| crystal | system | theory | remark | dissociation energy at 0 K [eV] |
|---|---|---|---|---|
| gas-phase dissociation Rh(MeCp)(CO)2⁺ → Rh(CO)2 + MeCp⁺ | - | ωB97M-V//ωB97X-D3(BJ) | not checked against measurements; a ground state's spin is unsure | 4.59 |
| the gas-phase dissociation AlPhCl⁻ → AlPh + Cl⁻ | - | ωB97M-V//ωB97X-D3(BJ) | not checked against measurements | 1.77 |
| gas-phase dissociation As(SiH3)3⁺ → As(SiH3)2⁺ (rearranged) + SiH3 | - | ωB97M-V//ωB97X-D3(BJ) | not checked against measurements | 2.69 |
| gas-phase dissociation Htfac⁻ → CH3C(O)CHC(CF2)OH⁻ + F | parent molecule: trifluoroacetylacetone (enol) | ωB97M-V//ωB97X-D3(BJ) | not checked against measurements | 3.64 |
| gas-phase dissociation SnMe2(tBu)⁻ → SnMe2⁻ + tBu | - | ωB97M-V//ωB97X-D3(BJ) | not checked against measurements | 2.24 |
| dissociation of VOCl2⁻ into VCl2⁻ and O in the gas phase | - | ωB97M-V//ωB97X-D3(BJ) | not checked against measurements; unsure, as CCSD(T) disagrees | 6.90 |
| gas-phase dissociation Cl2O⁻ (much stretched) → ClO⁻ + Cl | - | ωB97M-V//ωB97X-D3(BJ) | not checked against measurements | 1.75 |
| the gas-phase dissociation InCl3(OH2)⁻ (in loosely held pieces) → InCl3⁻ + H2O | - | ωB97M-V//ωB97X-D3(BJ) | not checked against measurements | 0.38 |
| the gas-phase dissociation NbH2⁺ (rearranged) → NbH + H⁺ | - | ωB97M-V//ωB97X-D3(BJ) | not checked against measurements | 9.19 |
| gas-phase dissociation BH(NEt2)⁺ → B(NEt2) + H⁺ | - | ωB97M-V//ωB97X-D3(BJ) | not checked against measurements | 10.38 |
| gas-phase bond cleavage in CoCl2(OH)⁻ yielding CoCl(OH) + Cl⁻ | - | ωB97M-V//ωB97X-D3(BJ) | not checked against measurements | 2.22 |
| reaction Si5H12⁺(g) → Si(SiH3)3⁺(g) + SiH3(g) | - | ωB97M-V//ωB97X-D3(BJ) | not checked against measurements | 1.50 |
| the gas-phase dissociation AlOCl⁺ → AlO + Cl⁺ | - | ωB97M-V//ωB97X-D3(BJ) | not checked against measurements | 7.51 |
| the gas-phase dissociation Ni(allyl)⁻ → Ni + allyl⁻ | - | ωB97M-V//ωB97X-D3(BJ) | not checked against measurements | 2.08 |
| gas-phase dissociation CrO2Me2⁻ → CrO2Me⁻ + CH3 | - | ωB97M-V//ωB97X-D3(BJ) | not checked against measurements; unsure, as CCSD(T) disagrees; the double hybrid and the other functionals disagree | 2.06 |
| gas-phase dissociation MoO2(OMe)⁺ → MoO2⁺ + OCH3 | - | ωB97M-V//ωB97X-D3(BJ) | not checked against measurements | 4.30 |